First-principles data

| Formula | Symmetry | System | lab value | Theory | Result |
|---|---|---|---|---|---|
| half-Heusler MgPtSb | F4̄3m | - | - | DFT (LDA) | elastic constant C44 41.88 GPa; ν (Hill average) 0.341; longitudinal acoustic velocity (polycrystalline average) 4.147 km/s; transverse wave speed cT in a polycrystalline solid 2.036 km/s; Debye temperature (elastic) 250.0 K |
| In₂PSb | P4̄m2 | - | - | PBE+D3 | elastic constant C44 30.29 GPa; ν (Hill average) 0.291; empirical Vickers hardness estimate 3.577 GPa; longitudinal acoustic velocity (polycrystalline average) 3.952 km/s; transverse wave speed cT in a polycrystalline solid 2.145 km/s; Debye temperature (elastic) 227.2 K |
| ScAlN2 | P4/mmm | - | - | PET-OMAD-S (machine-learned potential) | elastic constant C44 184.3 GPa; ν (Hill average) 0.172; longitudinal acoustic velocity (polycrystalline average) 10.24 km/s; transverse wave speed cT in a polycrystalline solid 6.442 km/s; Debye temperature (elastic) 982.8 K |
| HfSiC₂ | P4̄m2 | (001) biaxial strain, ε = -0.75% | - | DFT-PBEsol | elastic constant C44 12.87 GPa; strain-induced change in total energy 1.318 meV/atom; average in-plane stress (tensile positive) -2.110 GPa; ν (Hill average) 0.412 |
| half-Heusler MgNiSb | - | - | - | DFT-PBEsol | elastic constant C44 47.01 GPa; ν (Hill average) 0.279; longitudinal acoustic velocity (polycrystalline average) 5.017 km/s; transverse wave speed cT in a polycrystalline solid 2.778 km/s; Debye temperature (elastic) 350.8 K |
| TiNbB | P3m1 | - | - | PET-MAD-S 1.6 (machine-learned potential) | elastic constant C44 41.36 GPa; ν (Hill average) 0.313; longitudinal acoustic velocity (polycrystalline average) 6.168 km/s; transverse wave speed cT in a polycrystalline solid 3.217 km/s; Debye temperature (elastic) 440.9 K |
| B11 TiAu | P4/nmm | - | - | PET-OMAD-S (machine-learned potential) | elastic constant C44 101.5 GPa; ν (Hill average) 0.300; longitudinal acoustic velocity (polycrystalline average) 4.412 km/s; transverse wave speed cT in a polycrystalline solid 2.357 km/s; Debye temperature (elastic) 308.5 K |
| ScAl₂GaN₄ | R3̄m | - | - | PET-OMat-S (machine-learned potential) | elastic constant C44 128.5 GPa; ν (Hill average) 0.226; longitudinal acoustic velocity (polycrystalline average) 9.220 km/s; transverse wave speed cT in a polycrystalline solid 5.488 km/s; Debye temperature (elastic) 852.8 K |
| delafossite CuGaO2 | R-3m | at 10 GPa | - | PET-OMAD-S (machine-learned potential) | elastic constant C44 15.75 GPa; ν (Hill average) 0.382 |
| CdHgSeTe | P3m1 | - | - | PET-OMAD-S (machine-learned potential) | elastic constant C44 10.96 GPa; ν (Hill average) 0.370; longitudinal acoustic velocity (polycrystalline average) 2.973 km/s; transverse wave speed cT in a polycrystalline solid 1.351 km/s; Debye temperature (elastic) 143.7 K |
| YAlN₂ | P3m1 | - | - | MACE-MPA-0+D3(BJ) (machine-learned potential) | elastic constant C44 28.62 GPa; ν (Hill average) 0.376; longitudinal acoustic velocity (polycrystalline average) 6.723 km/s; transverse wave speed cT in a polycrystalline solid 2.998 km/s; Debye temperature (elastic) 416.8 K |
| fluorite-type BaF₂ | - | - | C44 25 GPa, Poisson's ratio 0.31 (fluorite), longitudinal speed of sound 4.342 km/s (fluorite, 298 K, Hill average, pulse superposition), transverse speed of sound 2.28 km/s (fluorite, polycrystal), Debye temperature 283 K (cubic) | DFT-PBEsol | elastic constant C44 26.17 GPa; ν (Hill average) 0.318; longitudinal acoustic velocity (polycrystalline average) 4.384 km/s; transverse wave speed cT in a polycrystalline solid 2.265 km/s; Debye temperature (elastic) 281.9 K |